Calculated properties

## amorphous SiO2 with 4.1 OH per nm², band of the bend of OH bonded to Si (mixed with the motion of the slab's own bonds; Si-O stretch of OH bonded to Si; the 2nd highest in wavenumber of 3 such; one mode per cell) at the reacting site after the step O-H* + SiMe3Cl → O-SiMe3* + HCl, 1.5 nm² cell
PBEsol results
remark: not checked against measurements; one small patch, and a learned potential made the glass; the product may have lower forms
IR band intensity per simulation cell (electric field along the surface normal): 2.8 km/mol

## (001)-oriented silicon (2×1 surface, bare apart from the active site), band of the Ge-H stretch of GeH bonded to three Si (one mode per cell) at the reacting site before the step H* + H* → H2(g) (at the two atoms of one dimer (Si-H and Ge-H)), cell area 2.4 nm²
r2SCAN+rVV10 results
remark: not checked against measurements; this method's intensities are noisy on Si and Ge, and weak ones by twofold or more
IR band intensity per simulation cell (electric field along the surface normal): 18 km/mol